{"compound": "P21/c-Hf0.5Zr0.5O2", "system": "coherent with the (011) plane of the polar phase at 0% biaxial strain, in its own most stable orientation, one SQS supercell (Hf16Zr16O64)", "method": "r2SCAN+rVV10", "average transverse effective charge Z*T of Hf [e]": 5.23, "average transverse effective charge Z*T of Zr [e]": 5.29, "average transverse effective charge Z*T of O [e]": -2.63}
{"compound": "P21/c-HfO2", "system": "in-plane lattice fixed to the polar phase's (011) plane at -3% biaxial strain, most stable orientation of this phase", "method": "r2SCAN+rVV10", "average transverse effective charge Z*T of Hf [e]": 5.16, "average transverse effective charge Z*T of O [e]": -2.58}